Computed values

| Formula | Case | Method | Remark | Al 2p CLS vs. mean BE inside defect-free a-Al₂O₃ [eV] |
|---|---|---|---|---|
| amorphous Al₂O₃ on an amorphous InGaZnO₄ substrate | Al atom (bonded to 4 O at 1.78 to 1.83 Å; 2.2 Å from the defect's centre; 1.2 Å into the amorphous Al2O3 from the interface) at an O vacancy (charge +2; 0.4 Å into the amorphous Al2O3 from the interface) in a stack | r2SCAN ΔSCF on HSE06 geometries | atoms' shifts narrowly missed their lab check; one small model of the interface; includes a wider rearrangement of the stack; atoms move off their sites; the frozen core made Al's shifts 12% off in test molecules | 0.70 |